Simulation summary

r²SCAN gives Y5GeP4 [I4/m] a real part ε1 of the complex permittivity for 633 nm light of 3.6 and an imaginary relative permittivity (2nk) at 633 nm of 8.2.
r²SCAN gives Al3Zn2Ag2 [C2/m, monoclinic] a real part ε1 of the complex permittivity for 633 nm light of -21 and an imaginary relative permittivity (2nk) at 633 nm of 36.